Simulation summary

PBEsol on rescaled r2SCAN geometries predicts that an unsupported 0.99-nm-thick nanosheet with (110) faces, made of CuAl<sub>2</sub> in I4/mcm (atomic layers: 9, termination: Al on both faces, as-cut spacing to next Al layer: 1.35 Å, adsorbate: ordered Cl on top face, coverage: 4.9 atoms/nm², temperature: 300 K, transport direction: [001]) (remark: not checked against measurements) has a ballistic conductance per unit width at E − E<sub>F</sub> = -0.2 eV of 7.25 G₀/nm, a ballistic conductance per unit width at E − E<sub>F</sub> = -0.1 eV of 7.55 G₀/nm, a ballistic conductance per unit width at E − E<sub>F</sub> = +0.1 eV of 6.07 G₀/nm and a ballistic conductance per unit width at E − E<sub>F</sub> = +0.2 eV of 5.73 G₀/nm.
PBEsol ΔSCF on r2SCAN geometries predicts that an aluminum–indium defect pair (Al<sub>Ga</sub>–In<sub>Ga</sub>) in β-Ga<sub>2</sub>O<sub>3</sub> in C2/m (charge 0, on the Ga site with 6 O at 1.94 to 2.07 Å, atom: O with 1 Ga at 1.83 Å, 1 Al at 1.86 Å and 1 In at 2.10 Å, 1.9 Å from the defect) (remark: such values missed their lab check) has an O 1s core-level shift relative to the same site in the perfect crystal of -0.15 eV and an O 1s XPS chemical shift vs. the mean of all oxygen sites in the defect-free crystal of -0.37 eV.
r2SCAN with half a core hole predicts that an O atom (neighbours Zn at 1.95 Å (which has 3 O), Zn at 1.97 Å (4 O), Zn at 2.02 Å (4 O), Zn at 2.02 Å (4 O); 2.99 Å from the defect) at an O vacancy (charge 0; the missing O was bonded to 2 Ga and 1 Zn; nearest metals Ga at 1.5 Å, Ga at 1.5 Å, Zn at 2.1 Å, Zn at 3.0 Å and Zn at 3.4 Å) in a-GaZnO (Ga:Zn = 1:5) (broadening of 1 eV, energy axis shifted so the ZnO peak matches experiment) (remark: not checked against measurements; a learned potential made the glass) has an O K-edge XAS peak cross-section (1st of 4 peaks) of 1.03 Mb, an oxygen K-edge photoabsorption cross section at peak 2 of 4 of 1.02 Mb, a σ<sub>peak</sub> (O K-edge XAS, peak 3 of 4) of 1.01 Mb and a σ<sub>peak</sub> (O K-edge, peak 4 of 4) of 0.59 Mb.
r2SCAN+rVV10 gives the etch step (*C)3Si• + CF3I(g) → (*C)3SiI + CF3(g) (the dangling bond taking I from CF3I) on H-covered 4H-SiC(0001) with one adatom bound to each topmost Si (0.98 nm² surface cell) (remark: not checked against measurements; on the hexagonally stacked one of this polytype's two terraces) an energy of reaction for infinitely separated reactants and products of -1.01 eV, a final-state energy relative to the separated reactants (products still adsorbed) of -1.10 eV and a desorption energy of the gas-phase product of 0.09 eV.
one-shot HSE06 on r2SCAN+rVV10 orbitals and geometries predicts that a free-standing (101) film of 6 cation layers cut from tetragonal (P42/nmc) ZrO2 (indexed on a 3.6 × 3.6 × 5.2 Å cell, bare, doped with 1 Mg for Zr and 1 O vacancy per 45 Å² cell, dopants in the second cation layer) (remark: the same calculation in r2SCAN+rVV10 missed its lab check; the doped film is only metastable with the dopants in the middle; includes a rearrangement of a face with the dopants in the middle) has a segregation energy from the film center, negative if favorable of -1.027 eV per Mg.
r2SCAN meta-GGA predicts that an aluminum–hydrogen defect pair (Al<sub>Si</sub>–H<sub>i</sub>) in zircon (ZrSiO<sub>4</sub>) (charge 0, C1 symmetry, local vibrational mode: the 3rd highest of 4, a bend or wag of H across its bond to O, in a phonon gap) (remark: its lab check passed, but had no case like this) has a ¹⁶O → ¹⁸O isotope shift of the harmonic frequency for an O atom 0.98 Å from the defect H atom of -4.8 cm⁻¹.
PBEsol on HSE06 geometries gives a germanium–oxygen defect pair (Ge<sub>Zr</sub>–O<sub>i</sub>) in monoclinic ZrO<sub>2</sub> (charge +1, spin 1/2, about C1 symmetry, nucleus: O with 1 O at 1.32 Å and 2 Zr at 2.21 to 2.84 Å, part of the defect and with the most spin) an isotropic hyperfine parameter a for ¹⁷O of -16.5 MHz, an electron–nuclear dipolar coupling constant T for ¹⁷O (A∥ = A<sub>iso</sub> + 2T) of -68.6 MHz and a Voronoi atomic spin population ρ of 0.402 electrons.
transition-state theory on ωB97M-V//r2SCAN+rVV10 predicts that the reaction H2O → OH* + H* (dissociative adsorption) on InAs(110) surface, no adsorbates or surface termination groups (1.57 nm² surface cell) (remark: r2SCAN+rVV10 missed its lab check on barriers) has a log10 of the rate in s⁻¹ per unoccupied site for gas-phase reactant at 1 Torr crossing the barrier at 200 °C of -6.0, a log10 of the rate in s⁻¹ per unoccupied site for gas-phase reactant at 1 Torr crossing the barrier at 300 °C of -4.5, a log10 of the rate in s⁻¹ per unoccupied site for gas-phase reactant at 1 Torr crossing the barrier at 400 °C of -3.4, a common logarithm of the rate constant in s⁻¹ for the adsorbed reactant to cross the barrier at 100 °C of -8.4, a common logarithm of the rate constant in s⁻¹ for the adsorbed reactant to cross the barrier at 200 °C of -3.9 and a common logarithm of the rate constant in s⁻¹ for the adsorbed reactant to cross the barrier at 300 °C of -1.0.
DD-PBE0 on HSE06 geometries gives a carbon–magnesium defect pair (C<sub>N</sub>–Mg<sub>Al</sub>) in wurtzite AlN in P6<sub>3</sub>mc (charge 0, spin 1, about Cs symmetry, nucleus: N with 3 Al at 1.84 to 1.87 Å and 1 Mg at 1.99 Å, 3.33 Å from the atom with the most spin, mean of 2 alike) (remark: the ground state is unsure) a ¹⁴N isotropic hyperfine coupling constant of 1.56 MHz, a dipolar hyperfine coupling T of ¹⁴N (A∥ = A<sub>iso</sub> + 2T) of 1.16 MHz, an e²Qq/h (¹⁴N) of -0.48 MHz and a Voronoi atomic spin population ρ of 0.040 electrons.
r2SCAN meta-GGA gives a calcium–hafnium defect pair (Ca<sub>Y</sub>–Hf<sub>Y</sub>) in cubic Y<sub>2</sub>O<sub>3</sub> in Ia-3 (charge 0, on the Y site with 6 O at 2.25 to 2.33 Å and the Y site with 6 O at 2.28 Å, atom: O with 1 Hf at 2.05 Å, 2 Y at 2.28 to 2.37 Å and 1 Ca at 2.46 Å, 2.1 Å from the defect) a QTAIM atomic charge of O in the ground state of -1.42 e and an O Bader charge variation ΔQ with respect to the perfect lattice of 0.05 e.
PBEsol ΔSCF on r2SCAN+rVV10 geometries predicts that a Zr atom (in C9H17N2Zr; bonded to 2 N and 5 C, and to Si of the surface) of the adsorbed product of the step Si-H* + ZrCp(NMe2)3 → Si-Zr(C5H5)(NMe2)2* + HNMe2 on Si(100)-(2×1):H with H–Si–Si–H dimers (surface coverage 0.85 nm⁻²) (remark: its lab check passed, but had no case like this; its calibration, in a metal, may not carry over; the product may have lower forms; less sure for a transition metal in a compound) has a Zr 3d5/2 binding energy (referenced to the vacuum level of the adsorbate-free surface, calibrated to one measured line) of 185.00 eV.
LAK on r2SCAN+rVV10 geometries predicts that Zr-substituted 2H-MoS<sub>2</sub> (P63/mmc, 12.5% of the Mo sublattice, 2.3×10²¹ dopants/cm³) (bulk layered compound, periodic impurities in the neutral charge state, lattice vectors from r2SCAN+rVV10 before doping, SOC off) (remark: the same calculation in HSE06 missed its lab check) has a calculated energy gap change of the dopant-free host with an equal number of holes in a homogeneous neutralizing background of 0.013 eV, a m*<sub>h</sub>,opt of the undoped host at matched carrier density with jellium compensation of 1.11 m₀ and an unscreened intraband plasma energy ħω_p of the undoped host cell charged with an equal number of holes in jellium of 2.39 eV.
r2SCAN+rVV10 gives NiSi(010) (Pnma, b < a and b < c) with 14.2 S atoms per nm² adsorbed on the clean surface (1.13 nm² surface cell) (remark: a rebuilt layer, which a real surface needn't reach; the starting surface has a lower form) a mean Bader charge of added S bonded to 2 Si of -1.35 e and a mean length of the S-Si bonds formed by added S with Si coordination number 2 of 2.135 Å.
LAK on r2SCAN geometries gives CdTe (F-43m) with Cl on 1.56% of the Te sites (2.3×10²⁰ cm⁻³) (periodic array of neutral dopants, at the undoped r2SCAN+rVV10 lattice, no spin-orbit coupling) (remark: not checked against measurements) a n/N<sub>D</sub> of 1.
r2SCAN meta-GGA predicts that Ag on Ge's site in rutile GeO2 in P42/mnm (net spin 1 μB at charge 0 and 2 μB at charge -1) (remark: this method missed its lab check) has an E(0/-) - E<sub>VBM</sub> of 0.88 eV and an E<sub>CBM</sub> - E(0/-) of 1.63 eV.
r2SCAN meta-GGA predicts that an aluminum–fluorine defect pair (Al<sub>Ge</sub>–F<sub>i</sub>) in diamond-cubic Ge (charge-state-specific ground-state geometry) has an algebraically smallest eigenvalue of P<sub>ij</sub>, the elastic dipole tensor, in the 0 charge state (positive if the crystal expands) of 5.3 eV, an intermediate eigenvalue of the elastic dipole tensor in charge state 0 (positive for lattice expansion) of 5.4 eV and a maximum eigenvalue of the elastic dipole tensor P<sub>ij</sub> for q = 0 (positive = expansive) of 13.5 eV.